DFT results

| Compound | Symmetry | Method | Result |
|---|---|---|---|
| Rh2CuAl3 | P4/mmm | PET-OMat-S (machine-learned potential) | Hill-averaged shear modulus GH 73.83 GPa; Young's modulus (Voigt–Reuss–Hill average) 191.7 GPa; elastic stiffness constant C11 239.9 GPa; elastic stiffness constant C12 110.7 GPa; elastic stiffness constant C13 132.0 GPa; elastic stiffness constant C33 197.0 GPa |
| Co3Ni2 | R-3m | EAM (force field) | Hill-averaged shear modulus GH 70.06 GPa; Young's modulus (Voigt–Reuss–Hill average) 185.8 GPa; elastic stiffness constant C11 300.7 GPa; elastic stiffness constant C12 129.4 GPa; elastic stiffness constant C13 104.6 GPa; elastic stiffness constant C33 323.0 GPa |
| Mo2AsP2 | Cm, No. 8 | PET-OMat-S (machine-learned potential) | Hill-averaged shear modulus GH 80.42 GPa; Young's modulus (Voigt–Reuss–Hill average) 196.2 GPa; max. Γ phonon freq. (computed cell) 430.5 cm-1; enthalpy of mixing ΔH_mix from the C2/m end members Mo2P3 and Mo2As3 7.580 meV/atom; Voigt-Reuss-Hill Poisson ratio ν_VRH 0.220; longitudinal wave speed cL in a polycrystal 5.765 km s⁻¹ |
| Rh4CoGa5 | P4/mmm, No. 123 | PET-OMat-S (machine-learned potential) | Hill-averaged shear modulus GH 60.09 GPa; Young's modulus (Voigt–Reuss–Hill average) 161.5 GPa; elastic stiffness constant C11 235.1 GPa; elastic stiffness constant C12 140.1 GPa; elastic stiffness constant C13 140.7 GPa; elastic stiffness constant C33 238.1 GPa |
| VWMo2Si8 | Cmm2 | PET-OMat-S (machine-learned potential) | Hill-averaged shear modulus GH 152.2 GPa; Young's modulus (Voigt–Reuss–Hill average) 363.3 GPa; Voigt-Reuss-Hill Poisson ratio ν_VRH 0.194; longitudinal wave speed cL in a polycrystal 7.731 km s⁻¹; shear sound speed (polycrystalline) 4.765 km s⁻¹; Debye temperature ΘD from the average sound velocity 658.1 K |
| Ta2NbAg6 | R-3m, No. 166 | PET-OMat-S (machine-learned potential) | Hill-averaged shear modulus GH 51.22 GPa; Young's modulus (Voigt–Reuss–Hill average) 136.4 GPa; max. Γ phonon freq. (computed cell) 193.0 cm-1; enthalpy of mixing ΔH_mix from the P6/mmm end members NbAg2 and TaAg2 -1.869 meV/atom; Voigt-Reuss-Hill Poisson ratio ν_VRH 0.331; longitudinal wave speed cL in a polycrystal 4.175 km s⁻¹ |
| Cs2BaCd2O4 | C2/m, No. 12 | DFT-PBEsol | Hill-averaged shear modulus GH 18.74 GPa; Young's modulus (Voigt–Reuss–Hill average) 49.14 GPa; Voigt-Reuss-Hill Poisson ratio ν_VRH 0.311; longitudinal wave speed cL in a polycrystal 3.429 km s⁻¹; shear sound speed (polycrystalline) 1.796 km s⁻¹ |
| InAlSe3 | Cc, No. 9 | DFT-r2SCAN | Hill-averaged shear modulus GH 17.29 GPa; Young's modulus (Voigt–Reuss–Hill average) 43.43 GPa; Voigt-Reuss-Hill Poisson ratio ν_VRH 0.256; longitudinal wave speed cL in a polycrystal 3.395 km s⁻¹; shear sound speed (polycrystalline) 1.945 km s⁻¹; Debye temperature ΘD from the average sound velocity 213.1 K |
| ordered InGa0.5Al0.5Se3 | C2/c, No. 15 | SevenNet-0+D3(BJ) (machine-learned potential) | Hill-averaged shear modulus GH 15.29 GPa; Young's modulus (Voigt–Reuss–Hill average) 40.26 GPa; Voigt-Reuss-Hill Poisson ratio ν_VRH 0.317; longitudinal wave speed cL in a polycrystal 3.284 km s⁻¹; shear sound speed (polycrystalline) 1.700 km s⁻¹; Debye temperature ΘD from the average sound velocity 193.5 K |
| ZnHfO3 | R-3, No. 148 | SevenNet-0 (machine-learned potential) | Hill-averaged shear modulus GH 32.72 GPa; Young's modulus (Voigt–Reuss–Hill average) 91.71 GPa; elastic stiffness constant C11 264.8 GPa; elastic stiffness constant C12 149.2 GPa; elastic stiffness constant C13 100.3 GPa; elastic stiffness constant C33 200.1 GPa |
| Sb2SSe2 | R3m, No. 160 | rVV10 | Hill-averaged shear modulus GH 22.94 GPa; Young's modulus (Voigt–Reuss–Hill average) 57.72 GPa; elastic stiffness constant C11 87.37 GPa; elastic stiffness constant C12 27.96 GPa; elastic stiffness constant C13 24.72 GPa |
| LaScAl2 | P4/mmm, No. 123 | PET-OMat-S (machine-learned potential) | Hill-averaged shear modulus GH 31.14 GPa; Young's modulus (Voigt–Reuss–Hill average) 79.88 GPa; elastic stiffness constant C11 69.41 GPa; elastic stiffness constant C12 57.08 GPa; elastic stiffness constant C13 50.80 GPa; elastic stiffness constant C33 99.06 GPa |
| Zn2HgS3 | Cmc21 | DFT-HSE06 | Hill-averaged shear modulus GH 27.96 GPa; Young's modulus (Voigt–Reuss–Hill average) 73.91 GPa; Voigt-Reuss-Hill Poisson ratio ν_VRH 0.322; longitudinal wave speed cL in a polycrystal 4.422 km s⁻¹; shear sound speed (polycrystalline) 2.267 km s⁻¹; Debye temperature ΘD from the average sound velocity 270.8 K |
| Zr4AlAs | P4/mcc, No. 124 | PET-OMAD-S (machine-learned potential) | Hill-averaged shear modulus GH 62.97 GPa; Young's modulus (Voigt–Reuss–Hill average) 156.5 GPa; elastic stiffness constant C11 175.4 GPa; elastic stiffness constant C12 53.07 GPa; elastic stiffness constant C13 74.75 GPa; elastic stiffness constant C33 155.0 GPa |
| PdNiGeSi | Pmn21, No. 31 | PET-OMat-S (machine-learned potential) | Hill-averaged shear modulus GH 49.80 GPa; Young's modulus (Voigt–Reuss–Hill average) 133.1 GPa; Voigt-Reuss-Hill Poisson ratio ν_VRH 0.337; longitudinal wave speed cL in a polycrystal 5.141 km s⁻¹; shear sound speed (polycrystalline) 2.550 km s⁻¹; Debye temperature ΘD from the average sound velocity 350.1 K |
| YScPd2Ga2 | P-3m1, No. 164 | PET-OMAD-S (machine-learned potential) | Hill-averaged shear modulus GH 33.77 GPa; Young's modulus (Voigt–Reuss–Hill average) 90.87 GPa; elastic stiffness constant C11 190.2 GPa; elastic stiffness constant C12 108.5 GPa; elastic stiffness constant C13 63.10 GPa; elastic stiffness constant C33 102.5 GPa |